DFT results

formula  symmetry  case  theory  remark  result
CuMg2V2O8 (10-1)  P2_1/c  O termination above O and O  r²SCAN  -  local magnetic moment of the topmost Cu atoms 0.60 μB
CrAl2 (210)  Pnma  CrAl2 termination above CrAl2  r²SCAN  -  local magnetic moment of the topmost Cr atoms 3.41 μB
CsCl-type ThBi (111)  -  half a layer of Bi termination above Th  r2SCAN+rVV10  -  local magnetic moment of the topmost Th atoms 0.24 μB
Cr2IrB2 (100)  Pnnm  Cr termination above IrB2  r²SCAN  -  local magnetic moment of the topmost Cr atoms 3.41 μB
FeSbO4  Cmmm  (131) surface, ending in O over O and FeSb  r2SCAN+U  -  local magnetic moment of the topmost Fe atoms 3.74 μB
Gd2GeO5 (001)  P2_1/c  O (out of GdO) termination above Gd, Ge, half a layer of O, O, O, Gd (out of GdO), GdO, O, O, Gd, Ge, 4 O, Ge, Gd, O, O, GdO and GdO  r²SCAN  -  local magnetic moment of the topmost Gd atoms 6.79 μB
HfZr2FeCu2Al3 (010)  Amm2  Zr termination above Cu  r²SCAN  -  local magnetic moment of the topmost Fe atoms 1.08 μB
Mn2Ga2Ge (201)  C2/m  Ga termination above Mn  r²SCAN  -  local magnetic moment of the topmost Mn atoms 3.60 μB
YCr4Al8 (110)  I4/mmm  half a layer of Cr termination above 2 Al  r²SCAN  -  local magnetic moment of the topmost Cr atoms 3.41 μB
LuV2O6 (001)  P-1  O termination above O and V  r2SCAN+U  -  local magnetic moment of the topmost V atoms 0.03 μB
HoMnSi  Pnma  (100) surface, ending in Si over Mn  r²SCAN  4f moments left out  local magnetic moment of the topmost Mn atoms 3.54 μB
MnSc2TeO8 (010)  Cmmm  2 O termination above MnSc2TeO4  r2SCAN+U  -  local magnetic moment of the topmost Mn atoms 2.73 μB
olivine manganese orthogermanate (110)  -  2 O termination above GeO  r2SCAN+U  -  local magnetic moment of the topmost Mn atoms 3.08 μB
InTiVF6  C2/c  (001) surface, ending in half a plane of In over 3 F  r2SCAN+U  -  local magnetic moment of the topmost Ti atoms 0.71 μB; local magnetic moment of the topmost V atoms 2.25 μB
Sr6FeIr2O12 (001)  C2/m  3 O termination above 3 Sr  r²SCAN  -  local magnetic moment of the topmost Ir atoms 0.72 μB; local magnetic moment of the topmost Fe atoms 3.79 μB
kotoite-type manganese orthoborate (001)  -  Mn termination above 2 O  r2SCAN+U  -  local magnetic moment of the topmost Mn atoms 4.00 μB
BaYFe2O5 (102)  P4/mmm  half a layer of O termination above O and O  r2SCAN+U  -  local magnetic moment of the topmost Fe atoms 3.24 μB
BaMn2As2 (barium manganese arsenide)  I4/mmm  (101) face, half a layer of Ba termination above Mn  r²SCAN  -  local magnetic moment of the topmost Mn atoms 4.00 μB
Ba3CaIr2O9  C2/c  (130) surface, ending in 3 O over Ba3CaIr2O3  r²SCAN  -  local magnetic moment of the topmost Ir atoms 0.48 μB
EuGa (001)  C2/m  Eu termination above Eu and 2 Ga  r²SCAN  -  local magnetic moment of the topmost Eu atoms 6.93 μB
Cu(SCN)2 (copper(II) thiocyanate)  P-1  (100) face, S termination above C  r2SCAN+rVV10  -  local magnetic moment of the topmost Cu atoms 0.47 μB
FeNiRh4Al2  P4/mmm  (101) surface, ending in half a plane of FeNi over 2 Rh  r²SCAN  -  local magnetic moment of the topmost Ni atoms 1.08 μB; local magnetic moment of the topmost Fe atoms 3.39 μB; local magnetic moment of the topmost Rh atoms 0.49 μB
Rb4CuSi2O7  P-1  (01-1) surface, ending in O over Rb  r²SCAN  -  local magnetic moment of the topmost Cu atoms 0.61 μB
Sr2NiUO6  P21/c  (010) surface, ending in half a plane of O over half a plane of O and Sr  r2SCAN+U  -  local magnetic moment of the topmost Ni atoms 1.59 μB
FeCoAl2 (101)  I4/mmm  half a layer of Fe termination above Al  r²SCAN  -  local magnetic moment of the topmost Fe atoms 2.95 μB
Na2UO2(BO3)  Cmcm  (110) face, O termination above O  r2SCAN+U  -  local magnetic moment of the topmost U atoms 0.76 μB
ScMn6Ge6 (10-11)  P6/mmm  2 Ge termination above 3 Mn  r²SCAN  -  local magnetic moment of the topmost Mn atoms 3.56 μB
Sc3Zr2Co2 (100)  C2/m  half a layer of Sc termination above Sc and Zr  r²SCAN  -  local magnetic moment of the topmost Co atoms 0.84 μB
Na4Fe2O5  P21/c  (10-2) surface, ending in O over Na  r2SCAN+U  -  local magnetic moment of the topmost Fe atoms 3.43 μB
O3-type sodium chromite (10-11)  -  half a layer of Na termination above O  r2SCAN+U  -  local magnetic moment of the topmost Cr atoms 2.34 μB
YCo12B6 (10-11)  R-3m  half a layer of Y termination above 2 Co  r²SCAN  -  local magnetic moment of the topmost Co atoms 1.36 μB
Eu8In3  P-1  (1-10) surface, ending in Eu over Eu3In2  r²SCAN  -  local magnetic moment of the topmost Eu atoms 7.07 μB